## NiAgCu4Al2 [R3m], +1.6% uniaxial strain along [11-20]
PBE results
density of states within about 0.2 eV of the Fermi level: 0.312 states/eV per atom
energy relative to the unstrained cell: 0.775 meV/atom
uniaxial stress, positive in tension: 1.394 GPa

## monoclinic BaO6BrCl [Cc, monoclinic], +2.4% biaxial strain in the (010) plane, other dimensions held
PBEsol results
remark: doubtful
mean electron mass: 1.95 electron masses